First-principles data

| Crystal | Space group | measured | Method | Result |
|---|---|---|---|---|
| NaCl-type gallium(III) arsenide | - | GaAs (F-43m): density 5.32 g/cm³ (semi-insulating), cohesive energy 156 kcal/mol | r2SCAN | crystal density 6.35 g/cm^3; signed distance to the hull of all other phases (positive above) 419 meV atom⁻¹; cohesive energy 2.89 eV atom⁻¹; density of states at the Fermi energy 0.53 per eV per atom |
| monoclinic Ca6 O12 Pd3 Sr1 | P2/c | - | r2SCAN | crystal density 4.92 g/cm^3; signed distance to the hull of all other phases (positive above) 26 meV atom⁻¹; cohesive energy 5.03 eV atom⁻¹ |
| cubic Hf3 Mg1 N4 | Pm$\bar{3}$m | - | r2SCAN | crystal density 11.33 g/cm^3; signed distance to the hull of all other phases (positive above) -18 meV atom⁻¹; cohesive energy 6.82 eV atom⁻¹; density of states at the Fermi energy 0.14 per eV per atom |
| rhombohedral Au3 Sn2 | R$\bar{3}$m | - | r2SCAN+rVV10 | crystal density 12.54 g/cm^3; signed distance to the hull of all other phases (positive above) 46 meV atom⁻¹; cohesive energy 3.74 eV atom⁻¹; density of states at the Fermi energy 0.37 per eV per atom |
| tetragonal Al1 Cr1 P1 | I4mm | - | r2SCAN+rVV10 | crystal density 5.03 g/cm^3; signed distance to the hull of all other phases (positive above) 179 meV atom⁻¹; cohesive energy 4.01 eV atom⁻¹ |
| BaTaO3 | Pm-3m | - | r2SCAN | crystal density 8.88 g/cm^3; signed distance to the hull of all other phases (positive above) 39 meV atom⁻¹; cohesive energy 6.82 eV atom⁻¹; density of states at the Fermi energy 0.23 per eV per atom |
| cubic H4 Ni3 | Pm$\bar{3}$m | - | r2SCAN | crystal density 6.67 g/cm^3; cohesive energy 3.35 eV atom⁻¹; density of states at the Fermi energy 0.163 per eV per atom |
| orthorhombic Ba1 Ca1 S4 Se1 Sn1 Sr2 | Pmn2$_{1}$ | - | r2SCAN+rVV10 | crystal density 4.07 g/cm^3; signed distance to the hull of all other phases (positive above) 72 meV atom⁻¹; cohesive energy 4.70 eV atom⁻¹ |
| Rb2Se5 | P212121 | - | r2SCAN+rVV10 | crystal density 4.29 g/cm^3; signed distance to the hull of all other phases (positive above) -13 meV atom⁻¹; cohesive energy 2.88 eV atom⁻¹ |
| zinc-blende magnesium telluride | - | MgTe (phase not stated): cohesive energy 132 kcal/mol (four-coordinate structure); MgTe (wurtzite, P63mc): density 3.86 g/cm³ (calculated (X-ray) density) | r2SCAN+rVV10 | crystal density 3.78 g/cm^3; signed distance to the hull of all other phases (positive above) -492 meV atom⁻¹; cohesive energy 3.19 eV atom⁻¹ |
| cubic Ag2 P1 Pd6 | Fm$\bar{3}$m | - | r2SCAN | crystal density 10.24 g/cm^3; signed distance to the hull of all other phases (positive above) 7 meV atom⁻¹; cohesive energy 4.02 eV atom⁻¹; density of states at the Fermi energy 0.35 per eV per atom |
| trigonal Au6 Br1 Cs2 | P$\bar{3}$ | - | optB86b-vdW | crystal density 9.31 g/cm^3; density of states at the Fermi energy 0.20 per eV per atom |
| WSeS | P-6m2 | - | r2SCAN+rVV10 | crystal density 8.44 g/cm^3; signed distance to the hull of all other phases (positive above) 13 meV atom⁻¹; cohesive energy 5.48 eV atom⁻¹ |
| hexagonal molybdic oxide | P6$_{3}$/m | MoO3 (orthorhombic layer structure, Pbnm, Pnma): density 4.709 g/cm³ (298 K, from lattice parameters); MoO3 (rhombic, Pnma): cohesive energy 5.5367 eV per atom (0 K) | r2SCAN | crystal density 3.88 g/cm^3; signed distance to the hull of all other phases (positive above) 45 meV atom⁻¹; cohesive energy 5.56 eV atom⁻¹ |
| tetragonal Al2 B8 Co7 Fe2 | I$\bar{4}$m2 | - | r2SCAN | crystal density 6.87 g/cm^3; signed distance to the hull of all other phases (positive above) 28 meV atom⁻¹; cohesive energy 5.51 eV atom⁻¹; density of states at the Fermi energy 0.33 per eV per atom |
| cubic double perovskite Ba$_{2}$ScTaO$_{6}$ | - | - | r2SCAN | crystal density 7.09 g/cm^3; signed distance to the hull of all other phases (positive above) -103 meV atom⁻¹; cohesive energy 6.81 eV atom⁻¹ |
| cubic As1 Si1 V6 | Pm$\bar{3}$ | - | r2SCAN+rVV10 | crystal density 6.61 g/cm^3; cohesive energy 5.21 eV atom⁻¹; density of states at the Fermi energy 1.111 per eV per atom |
| orthorhombic zinc tin nitride | Pna2$_{1}$ | - | r2SCAN | crystal density 6.54 g/cm^3; signed distance to the hull of all other phases (positive above) -71 meV atom⁻¹; cohesive energy 3.67 eV atom⁻¹ |
| orthorhombic Al2 Mg1 Nb4 O10 | Pnnm | - | r2SCAN | crystal density 5.40 g/cm^3; signed distance to the hull of all other phases (positive above) 35 meV atom⁻¹; cohesive energy 6.54 eV atom⁻¹ |
| tetragonal Fe1 Mn1 Si4 | P4/mmm | - | r2SCAN | crystal density 4.93 g/cm^3; signed distance to the hull of all other phases (positive above) 61 meV atom⁻¹; cohesive energy 4.63 eV atom⁻¹; density of states at the Fermi energy 0.34 per eV per atom |
| tetragonal Cd1 Cr1 Te2 | I$\bar{4}$2d | - | r2SCAN | crystal density 5.32 g/cm^3; signed distance to the hull of all other phases (positive above) 136 meV atom⁻¹; cohesive energy 2.62 eV atom⁻¹; density of states at the Fermi energy 0.41 per eV per atom |
| hexagonal Hf2 Ir3 Zr3 | P6$_{3}$/mcm | - | PBEsol | crystal density 13.39 g/cm^3; density of states at the Fermi energy 0.94 per eV per atom |
| Co11Si28 | R-3m | - | r2SCAN | crystal density 4.51 g/cm^3; signed distance to the hull of all other phases (positive above) 24 meV atom⁻¹; cohesive energy 5.00 eV atom⁻¹; density of states at the Fermi energy 0.24 per eV per atom |
| orthorhombic ordered CdTa$_{0.5}$Nb$_{0.5}$O$_{3}$ | Ima2 | - | r2SCAN | crystal density 6.58 g/cm^3; signed distance to the hull of all other phases (positive above) 79 meV atom⁻¹; cohesive energy 5.69 eV atom⁻¹ |